Calculated properties

Q: What does r²SCAN give for V3Ru3Si2 (space group R3m)?
A: The distance between nearest vanadium atoms is 2.47 angstrom, the shortest V–Ru bond length is 2.53 angstrom, the shortest Ru–Si bond length is 2.54 angstrom and the shortest V–Si bond length is 2.54 angstrom.

Task: estimate the r2SCAN+rVV10 result for La4RhIrSe2 (space group P2/m).
Answer: single-crystal elastic constant C11 119 GPa, single-crystal elastic constant C12 48.1 GPa, single-crystal elastic constant C13 55.1 GPa, single-crystal elastic constant C22 118 GPa, single-crystal elastic constant C23 55.1 GPa and single-crystal elastic constant C33 121 GPa

Task: estimate the r²SCAN result for AgRuSrP (space group P4/nmm, no. 129).
Answer: size of the Ru NMR quadrupolar coupling CQ 68.9 MHz, highest nuclear quadrupole resonance frequency of ruthenium 20.7 MHz, principal EFG component Vzz at the Ag site 12.4 ×10²¹ V/m², asymmetry parameter of the electric field gradient at Ag 0.00, principal EFG component Vzz at the P site -1.49 ×10²¹ V/m² and asymmetry parameter of the electric field gradient at P 0.00

Q: What does r²SCAN give for Al8Cu3La3 (space group Immm, no. 71)?
A: The plasma frequency ωp is 2.81 eV, the rms electron group velocity at EF is 3.73 ×10⁵ m/s, the ρ·λ is 25.0 ×10⁻¹⁶ Ω m², the minimum plasma frequency is 2.15 eV, the largest principal plasma frequency is 3.28 eV and the resistivity–mean free path product along the best axis is 18.2 ×10⁻¹⁶ Ω m².

Q: What does r²SCAN give for Ag4AcBa (space group P6/mmm, no. 191)?
A: The E_f is -0.30 eV atom⁻¹.

Task: estimate the r²SCAN result for Y3ZrS6 (space group R-3).
Answer: DOS(EF) 0.093 per eV per atom

Q: What does r2SCAN+rVV10 give for MgICl (space group C2/m, no. 12)?
A: The effective mass of electrons in the layer plane is 0.44 m0, the electron density-of-states effective mass is 0.83 m0, the effective density of states in the conduction band at 300 K is 1.9e+19 cm^-3, the E_CB2 − E_CB1 is 0.26 eV, the effective mass (holes) is 0.85 m0 and the hole effective mass parallel to the layers is 0.58 m0.

Q: What does r2SCAN+U shifted to the HSE06 gap give for MoCsF6 (space group Immm, no. 71)?
A: The index of refraction along a at a wavelength of 589 nm is 1.40, the n (E ∥ b, λ = 589 nm) is 1.41 and the refractive index along the c axis at 589 nm is 1.40.